Compound, Space group, System, lab value, Method, Remark, Result
TaZrS4, "P2/m, No. 10", "two-dimensional crystal, 1-layer", -, PBE+D3(BJ), -, ΔE_f -1.27 eV/atom
InAlSSe, -, two-dimensional crystal, -, r²SCAN, -, average in-plane Young's modulus of the sheet 68.33 N/m
WGeSi, "I4mm, No. 107", "neutral Ge-on-W antisite, 27 atoms/cell", -, r²SCAN, -, "near-Fermi-level density of states (DOS, window half-width ≈ 0.4 eV) 0.224 states/eV per atom"
Te2GeO6(010) surface, "P21/c, No. 14", 6.9 Å thin film, -, PBEsol, -, ⟨d_NN⟩ 1.909 Å; film thickness t from the outermost nuclear positions 4.921 Å; min. internuclear distance 1.828 Å
Cd2SeTe(11-20) surface, "P3m1, No. 156", 6.7 Å thin film, -, PBEsol, -, VBM depth below vacuum 5.62 eV
CuAu-ordered InGaSb2, "P-4m2, No. 115", "neutral vacant In site, 32 atoms/cell", -, PBE, -, mean outward displacement of first-shell atoms from the defect site -0.402 Å; displacement d_max of the most displaced host atom 0.432 Å
Ta4InTe4Se4, "F-43m, No. 216", -, -, LDA, doubtful: it includes the strain energy of another functional's geometry, ΔE_f -0.52 eV/atom
RuAl2, I4/mmm, "(110) surface, 8.8 Å film", -, PBE, -, work function φ 4.26 eV
zinc-blende TlBi(110) surface, -, 19.4 Å thin film, -, PBEsol, "doubtful: the cells may differ in a second way, such as a distortion that only some of them made, so their differences needn't come from the stated change", surface energy 0.23 J/m2
cubic GeTe(100) surface, -, 6.0 Å thin film, -, PBE+rVV10L, -, VBM depth below vacuum 3.97 eV
rock-salt InN, -, "N-site O, with 25% oxygen", -, WC, -, "near-Fermi-level density of states (DOS, window half-width ≈ 0.4 eV) 0.151 states/eV per atom"
rhombohedral Bi2Se3, "R-3m, No. 166", "two-dimensional crystal, 2 monolayers", -, r2SCAN+D3(BJ), -, electron effective mass 0.12 m_e
CdPtF6, R-3, "Ga substituting for Cd, 1 in 4", -, HSE06@PBE, -, calculated width of the largest electronic gap close to E_F 2.432 eV; calculated ε(lowest unoccupied) − ε(highest occupied) 2.432 eV; maximum spin magnetic moment on a single atom 0.722 μB
MnCoNi2B2(110) surface, "Fmm2, No. 42", 7.2 Å thin film, -, MACE-MPA-0 (machine-learned potential), -, surface energy 2.54 J/m2
ZnSO4(100) surface, "I-4, No. 82", 10.0 Å thin film, -, PBE, -, ⟨d_NN⟩ 1.565 Å; film thickness t from the outermost nuclear positions 9.338 Å; min. internuclear distance 1.438 Å
beta-ZrSi, Cmcm, "neutral Si interstitial, 24-atom cell, Si-rich", -, PET-OMat-S (machine-learned potential), -, ΔE_f 4.02 eV
TaNbO5, "Pmc21, No. 26", "O-site N (site 1 of 5), with 5% nitrogen", -, PBEsol, -, net spin magnetic moment per cell 1 μB; maximum spin magnetic moment on a single atom 0.664 μB
Al2CO, Ima2, "(100) surface, 7.9 Å film", -, PBEsol+D3(BJ), -, CBM depth below vacuum 4.62 eV
ZrNb3C4, "R-3m, No. 166", "neutral C self-interstitial, 32 atoms/cell", -, revTPSS, -, "near-Fermi-level density of states (DOS, window half-width ≈ 0.4 eV) 0.317 states/eV per atom"
TiVSi2, Cmmm, -, -, PBEsol, -, lattice parameter a 3.436 Å; unit cell dimension b 4.195 Å; lattice parameter c 7.424 Å; ρ_calc 4.810 g/cm³; ⟨d_NN⟩ 2.504 Å; min. internuclear distance 2.478 Å
hexagonal MoP(11-20) surface, -, 11.2 Å thin film, -, PBEsol, -, "near-Fermi-level density of states (DOS, window half-width ≈ 0.2 eV) 0.720 states/eV per atom"
InP(110) surface, -, 8.4 Å thin film, "ionisation energy = 5.69 eV ((110) face, photothreshold)", PBEsol, -, VBM depth below vacuum 5.38 eV
GaAlNP(11-20) surface, "P3m1, No. 156", 3.5 Å thin film, -, PBEsol+D3, -, calculated band-gap energy 2.50 eV
Na3Cl2I, "P-3m1, No. 164", "I-site S, biaxially strained by +2.4% in the ordered crystal's own (0001) plane, 1 out of 4", -, PW91, -, maximum spin magnetic moment on a single atom 0.722 μB
HfSnGe2O8, "I-4, No. 82", "Ge-site Al (site 1 of 2), 1 of 8 replaced", -, MACE-MPA-0 (machine-learned potential), -, ΔE_sub -2.24 eV
zinc-blende GaN, -, -, "electronic permittivity = 5.3 (zincblende, 300 K)", r²SCAN, -, ⟨ε_∞⟩ 5.502
Cu2GaBSe4(100) surface, "I-4, No. 82", 13.3 Å thin film, -, PBEsol, -, VBM depth below vacuum 4.96 eV
Sr2SnBiP2, "P4mm, No. 99", -, -, r²SCAN, -, isotropic shear modulus μ (Hill approximation) 25.35 GPa; Young's modulus (Voigt–Reuss–Hill average) 64.11 GPa; C11 78.98 GPa; C12 43.12 GPa; C13 13.66 GPa; C33 108.9 GPa
NaCl-type BaO(110) surface, -, 11.7 Å thin film, -, PBE, doubtful: it includes the strain energy of another functional's geometry, surface energy 0.64 J/m2
CoNiCuPd, "Pmm2, No. 25", -, -, EAM (force field), -, bulk modulus 144 GPa
wurtzite MgTe, P63mc, "(10-10) surface, 15.8 Å film", "bulk MgTe (β, wurtzite, P63mc): band gap = 3.49 eV (direct)", r2SCAN+D4, -, calculated smallest direct gap 3.082 eV
fluorite-type CoSi2, "Fm-3m, No. 225", "Co-site Cu, 1 of 8 replaced", -, PBEsol, doubtful: it includes the strain energy of another functional's geometry, ΔE_sub 1.48 eV